First-principles data

According to WC, Mg<sub>3</sub>SbAsP<sub>4</sub> in P-43m (remark: doubtful: the cell and its end members may not have kept one structure) has an enthalpy of mixing ΔH<sub>mix</sub> from the P-43m end members Mg<sub>3</sub>Sb<sub>2</sub>P<sub>4</sub> and Mg<sub>3</sub>As<sub>2</sub>P<sub>4</sub> of -36.81 meV/atom.